Calculated properties

## Hf(MeCp)2Me(OMe) adsorbed on Si(100)-(2×1), with one Cl on each dimer atom, coverage 0.42 per nm², intact
r2SCAN+rVV10 results
remark: at best metastable, as a reacted form is lower in r2SCAN+rVV10
nearest nonbonded approach of adsorbate H to surface Cl: 2.79 Å
largest change in Hf–C bond distance upon adsorption: 0.013 Å

## CoCp(CO)2 adsorbed on chlorinated monoclinic HfO2(-111), with 2.3 terminal Cl and 6.9 bridging Cl per nm², intact molecule, surface coverage 0.76 nm^-2
r2SCAN+rVV10 results
nearest nonbonded approach of adsorbate H to surface Cl: 2.85 Å
largest change in Co–C bond distance upon adsorption: 0.045 Å
largest Δd(C-C) on adsorption: 0.027 Å

## SiMe4 adsorbed on Si0.5Ge0.5(100)-(2×1), with one Cl on each dimer atom, coverage 0.82 per nm², intact
r2SCAN+rVV10 results
remark: one random arrangement of the alloy
nearest nonbonded approach of adsorbate H to surface Cl: 2.92 Å